Calculated properties

PBEsol run on tetragonal Li2MgSb2Zn (space group P-4m2, No. 115) finished: cell volume per atom = 22.5 Å³/atom
AM05 run on tetragonal MoRh2Zn (space group P4/mmm, No. 123) finished: cell volume per atom = 13.7 Å³/atom